At the PBE level, cubic TiBaO3 ((001) plane strained biaxially by +1.5%) shows a conduction-band effective mass of 0.62 m0. As measured, TiBaO3 (P4mm) has an electron mass of 6.5 m_e (n-type).